According to rev-vdW-DF2, subsurface interstitial B under the Si-terminated TaSi2(10-12) surface (1.0 B atoms/nm², most stable site 2.15 to 4.3 Å deep) has a d_min(B–Ta) of 2.52 angstrom.
At the DD-PBE0 on HSE06 geometries level, a pair made of hafnium incorporated on the lanthanum sublattice and fluorine incorporated on the oxygen sublattice in hexagonal lanthanum(III) oxide (P-3m1) (charge -1, spin 1/2, on the O site with 6 La at a mean 2.73 Å, about C1 symmetry, nucleus: Hf with 5 O at 2.04 to 2.13 Å, part of the defect, 4.2 Å from the atom with the most spin) (remark: the cell is far too small for this state) shows a Voronoi atomic spin population ρ of 0.000 electrons.
According to HSE06, a pair made of an oxygen monovacancy and nitrogen incorporated on the oxygen sublattice in B1 magnesia (at the energy minimum of the migration path) (remark: a rival form or path lies close; not checked against measurements) has a relaxation volume of the defect with charge -1, electron chemical potential at the VBM of 7.0 Å3 and a charge-state -1 relaxation volume, Fermi level pinned to the conduction band edge of -3.3 Å3.
At the PBEsol on r2SCAN geometries level, Hf interstitial in a-MoN (starting positions at the largest voids, after relaxation, mean over sites) (remark: the same calculation in r2SCAN missed its lab check; a learned potential made the glass; single hops understate the barrier to diffusion) shows a lowest single-hop migration barrier of 1.62 eV and an insertion energy at the transition state of the easiest hop, with respect to bulk Hf of -0.70 eV.
According to r2SCAN, an O atom (bonded to 2 In and 2 Zn; 2.61 Å from the defect) at an O vacancy with one H 2.9 Å away (charge -1; as H on metal; the missing O was bonded to 1 In and 3 Zn; the metals nearest to the vacant site are Zn at 1.5 Å, Zn at 1.6 Å, Zn at 1.9 Å, In at 2.7 Å and In at 2.9 Å) in amorphous In-Zn mixed oxide with a molar In-to-Zn ratio of 1:2 (remark: not checked against measurements; a learned potential made the glass; metals trap two of the electrons, and in HSE06 such forms are almost never as stable as charge +1; without the cell's charged background, about 0.2 eV higher per unit of positive charge; with the core hole its sign may differ) has an O 1s XPS binding energy shift (initial-state approximation) referenced to the mean of all O sites in the defect-free film of 0.43 eV and a ΔE_B(O 1s, initial state) with respect to the same site in the defect-free cell of 0.15 eV.
At the rev-vdW-DF2 level, an ordered monolayer of the carboxylic acid C13H26O2 (R-COOH → RCOO* + ½ H2, R = dodecyl) on bare WC(0001), ending in W (3.9 molecules per square nanometre, with 2 in the computational cell) (remark: this kind of calculation missed its lab check; such changes were mostly too negative; a carboxylate has bent over, and binds through its carbon too) shows a work function change upon coating of -1.36 eV.
At the r2SCAN level, V_O near an interface of ZrO2/SiO2/Si(001) (1.7 Å inside a-SiO2, from interface 3, the second interface of SiO2 with ZrO2, at a 2-fold Si-coordinated site) (remark: one site in one model; shallow levels aren't counted) shows a q for all E_F within the Si band gap of 0.00 e.
At the PBEsol ΔSCF on r2SCAN+rVV10 geometries level, a C atom (in C9H17N2O3Zr; bonded to 3 H and N; one of 3 alike) of the adsorbed product of the step O-Zr(C5H5)(NMe2)2* + O3 → O-Zr(C5H5)(NMe2)(NMeCH2-OOOH)* (earlier: ZrCp(NMe2)3 binds at O-H and loses NMe2 as HNMe2) on hydroxylated monoclinic ZrO2(-111) surface (4.5 bridging OH/nm²) (adsorbed at a surface density of 0.75 × 10¹⁴ per cm²) (remark: its lab check passed, but had no case like this; the product may have lower forms) shows a binding energy E_b of the carbon 1s level with respect to the vacuum level of the surface without adsorbates (calibrated to one measured line) of 289.90 eV.
According to HSE06 ΔSCF on r2SCAN+rVV10 geometries, a C atom (in C9H21O3Ti; bonded to 3 H and C; C-C 1.52 Å; one of 2 alike) of the adsorbed product of the step Ti(OiPr)4 → Ti(OiPr)3* + OiPr* on clean wurtzite ZnO(10-10) (adsorbed at a surface density of 0.75 × 10¹⁴ per cm²) (remark: not checked against measurements; the product may have lower forms) has a core-level C 1s binding-energy shift (relative to C bonded to 3 H and C in gaseous Ti(OiPr)4) of 0.64 eV.
At the r2SCAN+rVV10 level, a bilayer of HfSSe (Se-Hf-S from the bottom) on SnS2 with its upper layer shifted 7/12 of the cell's long diagonal from AbC CbA stacking (sites lettered from the bottom, anions in capitals, strained to a common lattice, AbC AcB is at 1/3) (remark: not checked against measurements) shows an energy referenced to the AbC AcB stacking order of 2.02 meV per unit cell, a perpendicular distance between facing atomic planes of neighbouring layers of 3.176 angstrom and a potential step ΔV (upper minus lower vacuum) of 18.1 mV.
At the r2SCAN ΔSCF on HSE06 geometries level, an added F atom (bonded to 1 Al at 1.78 Å; 0.5 Å into the amorphous Al2O3 from the interface at the Ga face (0001) of GaN) at an O vacancy with added 2 F (charge 0; 0.7 Å into the amorphous Al2O3 from the interface at the Ga face (0001) of GaN) in a stack of GaN(0001)–Al2O3 interface structure (remark: atoms' shifts narrowly missed their lab check; one small model of the interface; the glass has partly ordered) shows a F 1s BE referenced to the GaN VBM (calibrated to a single experimental peak) of 683.83 eV.
According to r2SCAN, C at the Σ11 (113)[1-10] symmetric tilt grain boundary in fcc Au (most stable interstitial site, one solute atom per 0.71 nm²) (remark: this method missed its lab check) has an energy change on moving the solute from an interstitial site in bulk Au to the segregation site of -0.55 eV.